Task: estimate the r²SCAN+rVV10 result for tetragonal Ba3GeTe5 (space group #140).
Answer: formation energy -1.4 eV/atom